Calculations on the Σ7 (21-30)[0001] symmetric tilt grain boundary in hcp Zr with r2SCAN (remark: a lower structure may exist; may depend on the cell's size) yield a d_min(Zr-Zr) of 2.87 Å.